According to a mean-field microkinetic model on rev-vdW-DF2 (worse than guessing on published processes), thermal ALD of Mo on the Mo(110) surface from alternating pulses of MoOCl$_3$ and 1,3-cyclohexadiene (CHD) (doses: 10 Pa for 2 s then 100 Pa for 10 s, with 5 s purges, chd: 1,3-cyclohexadiene) (remark: this model missed its lab check; saturation is unsure, as dense layers rebuild the surface; no growth of Mo; that may be false, as this functional puts deposition too far uphill) has a net Mo deposition per ALD cycle at 100 °C of 0.00 atoms/nm², a net Mo deposition per ALD cycle at 200 °C of 0.0061 atoms/nm² and a net Mo deposition per ALD cycle at 300 °C of 0.14 atoms/nm².

According to r²SCAN-D4//ωB97X-D3(BJ), GeCl$_2$Br⁻ formation by electron attachment to gas-phase GeCl$_2$Br$_2$ with loss of a neutral bromine atom (remark: not checked against measurements) has an E$_{th}$ (thermochemical, 0 K) of -0.64 eV.

According to r²SCAN on r²SCAN+rVV10 geometries, a free-standing (011) slab of polar orthorhombic (Pca21) HfO$_2$ with 8 cation layers (polar axis along c, 1 O per surface replaced by 2 Cl each, per 37 Å² cell) (remark: not checked against measurements) has an E(parent bulk) − E(monoclinic P21/c bulk) of 61.7 meV per cation.

According to transition-state theory on optB88-vdW//r²SCAN+rVV10, the reaction [C4H12NSi]* + Ru(tmm)(CO)3 → [C4H12NSi]Ru(tmm)(CO)2* + CO (Ru(tmm)(CO)3 = tricarbonyl(trimethylenemethane)ruthenium) at a full inhibitor layer of bis(dimethylamino)dimethylsilane (bound by SiMe2(NMe2)2 + H* → SiC4H12N* + C2H7N; 2.0 per nm²) on a-TiO$_2$ with a surface OH coverage of 4.1 per nm² (cell footprint 1.46 nm², gas pressure set to 10 Pa) (remark: not checked against measurements; an unconfirmed saddle; one patch of a glass that a learned potential made; with estimated vibrations) has a log10(r$_{net}$ / s⁻¹) per site at 150 °C, competing reactions neglected of -14.3, a log10(r$_{net}$ / s⁻¹) per site at 250 °C, competing reactions neglected of -11.8 and a log10(r$_{net}$ / s⁻¹) per site at 350 °C, competing reactions neglected of -10.1.